Calculated properties

1. InGaZnO4 in a low-density amorphous state at 4.75 g/cm³, H atom (of a hydroxyl; nearest O at 0.977 and 1.75 Å; its O has Zn at 1.91 Å (which has 4 O), In at 2.26 Å (4 O)) at interstitial H (charge -1; as a hydroxyl; nearest metals Zn at 2.3 Å, Ga at 2.3 Å, In at 2.6 Å, In at 2.8 Å and In at 2.8 Å): HSE06 on r²SCAN geometries (remark: such values missed their lab check, which had only other elements; a learned potential made the glass; it may ionize in a larger cell; metals trap two of the electrons, and in HSE06 such forms are almost never as stable as charge +1; includes a lasting rearrangement of the glass) nuclear quadrupole coupling constant C_Q of ²H 0.249 MHz, asymmetry ηQ of the quadrupole coupling tensor 0.03